First-principles data

Compound	Space group	Method	Remark	Energy of mixing from CaLaIr4P4 and CaLaIr4As4 in the P4/mmm structure [meV/atom]
Ir4LaCaAsP3	Imm2, orthorhombic	PET-OMat-S (machine-learned potential)	doubtful: the cell and its end members may not have kept one structure	-4.605